Computed values

With r2SCAN, we obtain for interstitial hydrogen atom at a 30° Shockley partial dislocation in cubic C in Fd-3m (Burgers vector 1/6⟨112⟩, line along ⟨110⟩, glide plane (111), core structure: glide set, with its core atoms paired along the line, one defect per 10.1 Å of line) a nearest-neighbour distance of H in the bulk, charge state 0 of 1.13 Å, a net charge on the hydrogen atom from Löwdin population analysis, for the bulk defect with total charge 0 of 0.22 e, a Hirshfeld moment on the H atom in the bulk crystal (q = 0) of 0.04 μB and a relaxation volume in the bulk, charge state 0 of 5.0 Å3.
With r2SCAN, we obtain for interstitial H at the full screw dislocation core in cubic InP in F-43m (Burgers vector 1/2⟨110⟩, line along ⟨110⟩, core structure: glide set, reconstructed with a double period, one defect per 16.7 Å of line) a H nearest-neighbour distance at the dislocation core (q = +1) of 1.98 Å, a Löwdin atomic charge of H at the dislocation core (defect charge state +1) of -0.16 e, a distance from the dislocation core center to the most stable site, q = +1 of 1.1 Å and an excess Voronoi volume, in the undecorated dislocation core, of the lowest-energy site for defect charge +1 of 2.2 %.